Simulation summary

According to SOGGA, AuPdTi in #107 (remark: without LO-TO splitting) has a top zone-centre optical mode of 224 cm-1.
According to PET-OMat-S (machine-learned potential), GeSi$_8$Sn$_3$ in #8 has an average volume per atom of 25.9 Å3/atom.
According to PBEsol, Co8Mn3FeGa4 in Pm-3m (remark: without LO-TO splitting) has a top zone-centre optical mode of 307 cm-1.
According to PBEsol, PbSSnTe in #160 (remark: doubtful: the gap is so narrow that the bands may be crossed or inverted) has a calculated band-gap energy of 0.11 eV.